First-principles data

[DFT (r2SCAN)] cubic Cs₂ZnPdF₆ in Fm3̄m: electron density of states mass = 2.7 m_e, effective density of conduction states at 300 K = 1.1e+20 per cm³, distance to the next conduction band of its spin = 0.23 eV, hole mass = 1.3 m_e, hole density of states mass = 2.6 m_e, effective density of valence states at 300 K = 1e+20 per cm³
[r²SCAN+rVV10] orthorhombic Ca₂GeSe₃ in Immm: electron density of states mass = 1.0 m_e, effective density of conduction states at 300 K = 2.5e+19 per cm³, distance to the next conduction band = 1.61 eV, hole mass = 0.41 m_e, hole density of states mass = 2.8 m_e, effective density of valence states at 300 K = 1.2e+20 per cm³
[DFT (r2SCAN)] BaPdCuP2 in I-4m2: volume = 18.5 Å³ per atom
[hybrid DFT (HSE06)] trigonal ZnRhF₆ in P3̄1c: sizes of the largest moments within atomic spheres (Rh) = 0.62 μB
[DFT (r2SCAN)] cubic aluminum niobate (AlNbO₄) in F4̄3m: energy above hull = 116 meV/atom, cohesive energy = 6.54 eV/atom, density = 2.16 g/cm³
[r²SCAN+U] tetragonal NdMnO₄ in I4₁/amd: hole mass (in the ab plane) = 7.0 m_e, hole mass (along c) = 1.9 m_e
[r²SCAN+rVV10] monoclinic C₁₂H₁₃ClN₂O₄ in P2₁: field gradient Vzz (Cl) = 34.3 ×10²¹ V/m², field gradient's asymmetry (Cl) = 0.08, quadrupole coupling size (Cl) = 67.7 MHz, highest NQR line (Cl) = 33.9 MHz
[r²SCAN+rVV10] orthorhombic SrLaAgTe₃ in Cmcm (remark: elastically unstable): elastic constant (C44) = -1.7 GPa, elastic constant (C55) = 21.1 GPa, elastic constant (C66) = 27.6 GPa
[DFT (r2SCAN)] monoclinic Sc₂Zr₃Ni₂ in C2/m: nearest neighbours (Zr–Ni) = 2.58 Å, nearest neighbours (Sc–Ni) = 2.69 Å
[r²SCAN+U] orthorhombic MgFeAlO₄ in Imma: field gradient Vzz (Mg) = 0.82 ×10²¹ V/m², field gradient's asymmetry (Mg) = 0.33, quadrupole coupling size (Mg) = 3.95 MHz, highest NQR line (Mg) = 1.16 MHz, field gradient Vzz (Fe) = 1.11 ×10²¹ V/m², field gradient's asymmetry (Fe) = 0.61
[DFT (r2SCAN)] tetragonal VNiRh₆ in I4/mmm: reflectance (450 nm) = 75 %, reflectance (550 nm) = 76 %, reflectance (633 nm) = 77 %, reflectance (650 nm) = 77 %
[r²SCAN+rVV10] rhombohedral MgIn₆Br₈ in R3̄: nearest neighbours (Mg–Br) = 2.67 Å, nearest neighbours (In–Br) = 3.02 Å
[hybrid DFT (HSE06)] hexagonal K₂NaAs in P6₃/mmc: computed band gap = 0.80 eV
[r²SCAN+rVV10] triclinic arsenic dioxide (AsO₂) in P1̄: gap slope with pressure = 19.7 meV/GPa, computed gap slope with log volume = -0.54 eV, computed least direct gap slope with log volume = -1.78 eV, hydrostatic bulk modulus = 27.6 GPa
[DFT (r2SCAN)] monoclinic CoRh₂ in Cm: elastic constant (C44) = 105 GPa, elastic constant (C55) = 115 GPa, elastic constant (C66) = 103 GPa, elastic constant (C15) = -23.8 GPa, elastic constant (C25) = 8.7 GPa, elastic constant (C35) = 10.0 GPa
[r²SCAN+U+rVV10] monoclinic CsTl₂MnBr₆ in P2₁/c: site moments (Mn) = 4.05 μB
[DFT (r2SCAN)] tetragonal Y₃Pd₂Zn in P4/mmm: electrons per atom (filled shells, Y 4d) = 2.2, band centre from the Fermi level (filled shells, Y 4d) = -2.16 eV, electrons per atom (filled shells, Pd 4d) = 9.3, band centre from the Fermi level (filled shells, Pd 4d) = -3.40 eV, electrons per atom (filled shells, Zn 3d) = 9.9, band centre from the Fermi level (filled shells, Zn 3d) = -7.32 eV
[DFT (r2SCAN)] orthorhombic RhGaGe in Ima2: interband ε2 (0.5 eV) = 62, interband ε2 (0.75 eV) = 38, interband ε2 (1 eV) = 34, interband ε2 (1.25 eV) = 32, interband ε2 (1.5 eV) = 24, interband ε2 (2 eV) = 14
[r²SCAN+rVV10] monoclinic GaSnS₃ in P2₁: states at Fermi level with spin-orbit coupling = 0.20 per eV per atom
[r²SCAN+rVV10] rhombohedral LiSn₃I₈ in R3̄m: nearest neighbours (Li–I) = 3.01 Å, nearest neighbours (Sn–I) = 3.11 Å
[r²SCAN+U] rhombohedral Li₂MnGe₃O₈ in R3̄m: quadrupole coupling size (Mn) = 45.0 MHz, highest NQR line (Mn) = 13.5 MHz, field gradient Vzz (Ge) = 7.26 ×10²¹ V/m², field gradient's asymmetry (Ge) = 0.18, quadrupole coupling size (Ge) = 34.4 MHz, highest NQR line (Ge) = 5.72 MHz
[DFT (r2SCAN)] rhombohedral Ti₃RuTe₆ in R3̄: elastic constant (C11) = 100 GPa, elastic constant (C12) = 19.2 GPa, elastic constant (C13) = 41.2 GPa, elastic constant (C33) = 99.2 GPa, elastic constant (C44) = 58.1 GPa, elastic constant (C14) = -1.4 GPa
[r²SCAN+rVV10] monoclinic C₁₂H₈Cl₂N₂Pb in C2/c: gap slope with pressure = -98.3 meV/GPa, computed gap slope with log volume = 1.11 eV, computed least direct gap slope with log volume = 1.11 eV, hydrostatic bulk modulus = 11.3 GPa
[r²SCAN+rVV10] Sn3As2Te6 in P-3: field gradient Vzz (As) = -10.6 ×10²¹ V/m², field gradient's asymmetry (As) = 0.00, quadrupole coupling size (As) = 79.7 MHz, highest NQR line (As) = 39.9 MHz, field gradient Vzz (Te) = 44.1 ×10²¹ V/m², field gradient's asymmetry (Te) = 0.49
[r²SCAN+rVV10] rhombohedral K₃La₃HfSe₈ in R3̄m: electron density of states mass = 0.78 m_e, effective density of conduction states at 300 K = 1.7e+19 per cm³, distance to the next conduction band = 0.33 eV, hole mass = 1.1 m_e, hole density of states mass = 2.2 m_e, effective density of valence states at 300 K = 7.9e+19 per cm³
[DFT (r2SCAN)] rhombohedral Pu₃PN₃ in R3̄: mean Bader basin volume (Pu) = 19.8 Å³, mean Bader basin volume (P) = 26.9 Å³, mean Bader basin volume (N) = 13.8 Å³
[DFT (r2SCAN)] hexagonal BaNbO₃ in P6₃/mmc: elastic constant (C11) = 210 GPa, elastic constant (C12) = 78.6 GPa, elastic constant (C13) = 82.9 GPa, elastic constant (C33) = 294 GPa, elastic constant (C44) = 50.1 GPa
[r²SCAN+U] orthorhombic PbCu₃TeO₇ in Pnma: field gradient Vzz (Pb) = -13.9 ×10²¹ V/m², field gradient's asymmetry (Pb) = 0.57, field gradient Vzz (Te) = -3.40 ×10²¹ V/m², field gradient's asymmetry (Te) = 0.98
[r²SCAN+rVV10] Ba4GeSeBr2 in P2/m: electrons per atom (filled shells, Se 4p) = 5.5, band centre from the Fermi level (filled shells, Se 4p) = -3.36 eV, electrons per atom (filled shells, Br 4p) = 5.8, band centre from the Fermi level (filled shells, Br 4p) = -5.50 eV
[DFT (r2SCAN)] rhombohedral Gd₃YO₆ in R3̄: electron density of states mass = 0.62 m_e, effective density of conduction states at 300 K = 1.2e+19 per cm³, distance to the next conduction band of its spin = 0.51 eV, hole mass = 11 m_e, hole density of states mass = 19 m_e, effective density of valence states at 300 K = 2.1e+21 per cm³
[DFT (r2SCAN)] K2AsOF5 in I4mm: mean Bader charge (K) = 0.91 e, mean Bader charge (As) = 3.07 e, mean Bader charge (O) = -1.23 e, mean Bader charge (F) = -0.73 e
[r²SCAN+rVV10] monoclinic Cs₃Er₂NpS₆ in C2/m: electron mass (at 11° from a) = 0.45 m_e, electron mass (along b) = 0.48 m_e, electron mass (at 11° from the normal to the ab plane) = 0.61 m_e